DFT results

compound	case	functional	remark	result
Al substituting for Si at the coincidence interface of tetragonal MoSi2(110) with bilayer graphene	solute coverage of one atom per 0.71 nm², surface unit cells matched 4:13, relative rotation 13.9°, 2.1% and 1.8% strain on graphene	r2SCAN+rVV10	the same calculation in r2SCAN missed its lab check; an idealized interface, with no sites tried inside the graphene	Rice-Wang ΔW_sep per solute, solute retained on the cleaved MoSi2 surface (< 0 embrittling) 0.01 eV; ΔW_sep (solute on the MoSi2 fracture surface) 0.00 J/m2
argon at the Σ3 (110) twist boundary in body-centered cubic molybdenum	Γ = 1/0.84 atoms/nm²	DFT-r2SCAN	only its sign was checked against measurements	free-surface minus interface segregation energy per solute atom (Rice-Wang, negative = embrittling), with the most stable site on either fracture surface -7.90 eV; change in work of separation per unit area (solute at its most stable site on either fracture surface) -1.50 J/m2
Mg at the Σ11 (332)[1-10] symmetric tilt grain boundary of fcc Al	Γ = 1/1.12 atoms/nm²	RPBE	only its sign in r2SCAN was checked against measurements	change in Griffith work of interfacial separation per solute atom (Rice-Wang, negative if embrittling), solute kept at the site where cleavage finds it -0.02 eV
W-for-Si substitution at the Σ5 (310)[001] STGB of fluorite CoSi2	Γ = 1/0.89 atoms/nm²	RPBE	not checked against measurements; the fracture surfaces are metastable; the host has moments that may be an artifact	change in Griffith work of interfacial separation per solute atom (Rice-Wang, negative if embrittling), solute kept at the site where cleavage finds it 0.87 eV
Ru at the coincidence interface of Ir(111) with bcc Ta(110)	one solute atom per 0.77 nm², matched at 6:5 surface cells, rotated by 19.5°, Ta strained by 0.8% and -1.3%	DFT-r2SCAN	this method missed its lab check; an idealized interface, with no sites tried inside the Ta; the conductor would break within itself first	Rice-Wang change in cleavage work per impurity atom (negative when embrittling), impurity left on the Ta side of the cleaved interface -0.13 eV; ΔW_sep per unit area, solute staying with the Ta slab on separation -0.03 J/m2
Mn replacing Ni at the (111) twin boundary in NiSi with the MnP structure	Γ = 1/1.14 atoms/nm²	DFT-PBEsol	not checked against measurements; the cut leaves faces that lie above the crystal's plain ones	free-surface minus interface segregation energy per solute atom (Rice-Wang, negative = embrittling), with the most stable site on either fracture surface 0.55 eV
Nb segregant at the Ti-terminated Cu(111)/TiN(111) coincidence interface	A = 0.66 nm² per solute, coincidence lattice of 4:3 surface meshes, azimuthal rotation 30°, TiN strained by -2.4% and -2.4%	RPBE	the same calculation in r2SCAN missed its lab check; an idealized interface, with no sites tried inside the TiN; the conductor would break within itself first	Rice-Wang change in cleavage work per impurity atom (negative when embrittling), impurity left on the Cu side of the cleaved interface 0.59 eV
titanium at the coincidence-lattice interface of iridium (111) with the nitrogen-terminated (0001) face of WC-type TaN	A = 1.02 nm² per solute, coincidence lattice of 16:13 surface meshes, azimuthal rotation 13.9°, TaN strained by 2.7% and 2.7%	DFT-r2SCAN	this method missed its lab check; an idealized interface, with no sites tried inside the TaN; the fracture surfaces are metastable	Rice-Wang change in cleavage work per impurity atom (negative when embrittling), impurity left on the Ir side of the cleaved interface 0.21 eV; ΔW_sep per unit area, solute staying with the Ir slab on separation 0.03 J/m2
molybdenum atom replacing iridium at the Σ3 [1-10](111) symmetric tilt grain boundary in IrAl of CsCl type	Γ = 1/0.62 atoms/nm²	DFT-PBEsol	not checked against measurements; the fracture surfaces are metastable	free-surface minus interface segregation energy per solute atom (Rice-Wang, negative = embrittling), with the most stable site on either fracture surface -0.88 eV
W at the coincidence interface of Cu(111) with Ta-terminated WC-type TaN(0001)	one solute atom per 0.66 nm², matched at 4:3 surface cells, rotated by 30°, TaN strained by -0.6% and -0.6%	DFT-r2SCAN	this method missed its lab check; an idealized interface, with no sites tried inside the TaN; the host has moments that may be an artifact; the conductor would break within itself first	Rice-Wang change in cleavage work per impurity atom (negative when embrittling), impurity left on the Cu side of the cleaved interface 1.13 eV; ΔW_sep per unit area, solute staying with the Cu slab on separation 0.27 J/m2
Cl substituting for Si at the metastable form of the coincidence interface of C54 TiSi2(001) with N-terminated TiN(111)	one solute atom in 1.38 nm², cells matched 7:19 at the surfaces, in-plane twist 4.2°, TiN strains -3.1% and -3.6%, abc setting ordered shortest to longest	RPBE	the same calculation in r2SCAN missed its lab check; an idealized interface, with no sites tried inside the TiN; the clean interface may be only metastable; the fracture surfaces are metastable; the conductor would break within itself first	Rice-Wang ΔW_sep per solute, solute retained on the cleaved TiSi2 surface (< 0 embrittling) -3.03 eV
Al-site Mo at the [001] symmetric tilt Σ5 (310) boundary in the L1₂ intermetallic Al3Sc	Γ = 1/1.06 atoms/nm²	DFT-PBEsol	not checked against measurements	free-surface minus interface segregation energy per solute atom (Rice-Wang, negative = embrittling), with the most stable site on either fracture surface 0.97 eV
Cr at the Σ5 symmetric tilt grain boundary on the (310) plane with [001] tilt axis in fcc Rh	Γ = 1/0.91 atoms/nm²	RPBE	only its sign in r2SCAN was checked against measurements	free-surface minus interface segregation energy per solute atom (Rice-Wang, negative = embrittling), with the most stable site on either fracture surface -0.13 eV
Cu substituting for Co at the coincidence interface of Si-terminated CoSi2(111) with N-terminated wurtzite AlN(000-1)	one solute atom per 1.10 nm², matched at 9:13 surface cells, rotated by 13.9°, AlN strained by 0.7% and 0.7%	DFT-PBEsol	the same calculation in r2SCAN missed its lab check; an idealized interface, with no sites tried inside the AlN; the conductor would break within itself first	Rice-Wang ΔW_sep per solute, solute retained on the cleaved CoSi2 surface (< 0 embrittling) -0.23 eV
interfacial In in the Cu(111)/Si3N4(0001) coincidence interface (beta polymorph of Si3N4)	A = 0.50 nm² per solute, coincidence lattice of 9:1 surface meshes, azimuthal rotation 0°, Si3N4 strained by -0.3% and -0.3%	DFT-PBEsol	the same calculation in r2SCAN missed its lab check; an idealized interface, with no sites tried inside the Si3N4; the conductor would break within itself first; the fracture surfaces are metastable; holds only for this coverage, as the guest rebuilds the face; includes a transfer of charge that parted faces wouldn't have	Rice-Wang ΔW_sep per solute, solute retained on the cleaved Si3N4 surface (< 0 embrittling) -0.74 eV
zirconium substituting for copper at the (211) twin boundary in θ-CuAl2	Γ = 1/0.74 atoms/nm²	DFT-PBEsol	not checked against measurements; a lower, rearranged form isn't counted; may depend strongly on the coverage	free-surface minus interface segregation energy per solute atom (Rice-Wang, negative = embrittling), with the most stable site on either fracture surface -0.64 eV
Cl at the coincidence boundary between Cu (111) and W (110)	1.11 nm² of interface per solute atom, supercell with 10:8 surface cells, rotation angle 5.3°, in-plane strains in W of -0.3% and -2.3%	DFT-PBEsol	the same calculation in r2SCAN missed its lab check; an idealized interface, with no sites tried inside the W; the conductor would break within itself first	Rice-Wang change in cleavage work per impurity atom (negative when embrittling), impurity left on the W side of the cleaved interface -4.09 eV
F at the coincidence interface between Ru(0001) and β-Si3N4(0001)	A = 1.58 nm² per solute, coincidence lattice of 25:3 surface meshes, azimuthal rotation 30°, Si3N4 strained by 2.6% and 2.6%	RPBE	the same calculation in r2SCAN missed its lab check; an idealized interface, with no sites tried inside the Si3N4; the fracture surfaces are metastable; includes a transfer of charge that parted faces wouldn't have	Rice-Wang ΔW_sep per solute, solute retained on the cleaved Si3N4 surface (< 0 embrittling) -2.43 eV
As substituted for Si at the Ta-terminated WC-type TaN(0001) // Pnma NiSi(010) coincidence interface	A = 1.42 nm² per solute, coincidence lattice of 5:19 surface meshes, azimuthal rotation 7.4°, TaN strained by 3.5% and -3%	DFT-r2SCAN	this method missed its lab check; an idealized interface, with no sites tried inside the TaN; the host has moments that may be an artifact; the conductor would break within itself first	Rice-Wang ΔW_sep per solute, solute retained on the cleaved NiSi surface (< 0 embrittling) -1.14 eV; ΔW_sep (solute on the NiSi fracture surface) -0.13 J/m2
Ta (bcc) sigma-5 (310)[001] symmetric tilt boundary containing C	Γ = 1/1.04 atoms/nm²	DFT-r2SCAN	only its sign was checked against measurements; the host has moments that may be an artifact; the cut leaves faces that lie above the crystal's plain ones	free-surface minus interface segregation energy per solute atom (Rice-Wang, negative = embrittling), with the most stable site on either fracture surface 0.23 eV; change in work of separation per unit area (solute at its most stable site on either fracture surface) 0.04 J/m2
In at the Mo(110)/α-quartz SiO2(0001) coincidence interface with O-terminated SiO2	A = 1.19 nm² per solute, coincidence lattice of 17:6 surface meshes, azimuthal rotation 4.7°, SiO2 strained by -0.9% and -4.3%	DFT-PBEsol	the same calculation in r2SCAN missed its lab check; an idealized interface, with no sites tried inside the SiO2; the partner has distorted; the conductor would break within itself first; the fracture surfaces are metastable; the bare oxygen-rich face may have a lower form	Rice-Wang change in cleavage work per impurity atom (negative when embrittling), impurity left on the Mo side of the cleaved interface -2.74 eV
Cl in place of Si at the CSL interface of tetragonal MoSi2(110) with body-centered cubic Ta(110)	1.06 nm² of interface per solute atom, supercell with 3:7 surface cells, rotation angle 24.7°, in-plane strains in Ta of 1.4% and -3.1%	DFT-r2SCAN	this method missed its lab check; an idealized interface, with no sites tried inside the Ta; the conductor would break within itself first	Rice-Wang change in cleavage work per impurity atom (negative when embrittling), impurity left on the Ta side of the cleaved interface -4.73 eV; ΔW_sep per unit area, solute staying with the Ta slab on separation -0.71 J/m2
Al_Ni at the NiSi2(111) (Si-terminated)/TiN(111) (Ti-terminated) coincidence interface	A = 0.88 nm² per solute, coincidence lattice of 7:12 surface meshes, azimuthal rotation 10.9°, TiN strained by -2.8% and -2.8%	DFT-r2SCAN	this method missed its lab check; an idealized interface, with no sites tried inside the TiN; the conductor would break within itself first	Rice-Wang ΔW_sep per solute, solute retained on the cleaved NiSi2 surface (< 0 embrittling) 0.19 eV; ΔW_sep (solute on the NiSi2 fracture surface) 0.03 J/m2
W (bcc) sigma-5 (210)[001] symmetric tilt boundary containing Ag	Γ = 1/0.90 atoms/nm²	DFT-PBEsol	only its sign in r2SCAN was checked against measurements	free-surface minus interface segregation energy per solute atom (Rice-Wang, negative = embrittling), with the most stable site on either fracture surface -2.00 eV